Formula, Space group, System, Theory, Remark, Result
Fe2 In1 Si1, "P4/mmm, tetragonal", -, PBEsol, -, minimum optical phonon frequency ω_min at the Γ point (imaginary modes negative) 125.0 cm⁻¹
Al2 As3 In1, "Cmc21, orthorhombic", uniaxially strained by +1.5% along [001], PBEsol, -, volume 24.7 Å³ per atom
Ni1 O6 Y2 Zn1, "R-3, rhombohedral", using the Y2PdZnO6 cell parameters, r2SCAN, -, theoretical minimum direct band gap 1.582 eV
Cs1 O3 Ru1, "P21/c, monoclinic", -, HSE06, not the ground state; doubtful, net magnetization 0.20 Bohr magnetons per atom
Ti4AlN3 MAX phase, -, "biaxially strained by +3% in the (10-10) plane, cell otherwise fixed", r²SCAN+D3(BJ), -, ΔE vs. the undeformed cell 30.64 meV atom⁻¹; average of the two in-plane principal stresses (tension taken as positive) 13.73 GPa
N, "P-1, triclinic", uniaxially strained by -0.75% along [010], rev-vdW-DF2, -, ΔE vs. the undeformed cell 0.088 meV atom⁻¹; tension-positive uniaxial stress -0.027 GPa
Co1 La5 Sn1, "P4/mmm, tetragonal", -, MACE-MPA-0 (machine-learned potential), -, volume 29.5 Å³ per atom
Ti3Mo4, I4/mmm, +1.6% biaxial strain in the (001) plane, PET-MAD-S 1.6 (machine-learned potential), -, ΔE vs. the undeformed cell 6.121 meV atom⁻¹; average of the two in-plane principal stresses (tension taken as positive) 3.689 GPa
Ag2 Lu1 Mg1, "P4/mmm, tetragonal", -, r2SCAN, -, formation enthalpy -0.25 eV per atom
Al1 In5 N4 P2, "P3m1, trigonal", -, r2SCAN, -, lattice parameter along the a axis 3.659 Å; c-axis length 18.29 Å; mass density 5.631 g/cc; mean NN distance 2.169 Å
Mg7 S5 Se2, "R-3m, rhombohedral", "biaxially strained by -2.4% in the (0001) plane, cell otherwise fixed", MACE-MPA-0 (machine-learned potential), -, ΔE vs. the undeformed cell 12.55 meV atom⁻¹; average of the two in-plane principal stresses (tension taken as positive) -4.791 GPa
O6 Sr2 Ti1 Zr1, "P4/mmm, tetragonal", using the Ca2ZrTiO6 cell parameters, TASK, doubtful, hole conductivity effective mass (directional harmonic mean) 1.288 m₀
Hf3 In3 Zr2, "Immm, orthorhombic", using the Hf3Ti2In3 cell parameters, r2SCAN, -, theoretical E_gap 0.00 eV
Al1 Cr1 Hf4 N2, "P-6m2, hexagonal", -, HSE06, doubtful, D(E) averaged from about 0.2 eV below to about 0.2 eV above EF 0.464 states/eV per atom
Al1 Ga1 Hf1 Mg1 O6, "R3, rhombohedral", -, BLYP, -, electron effective mass m* 0.44 m₀
Bi1 S3 Sc1, "R3c, rhombohedral", "biaxially strained by +2% in the (0001) plane, cell otherwise fixed", PBEsol, -, theoretical minimum direct band gap 1.620 eV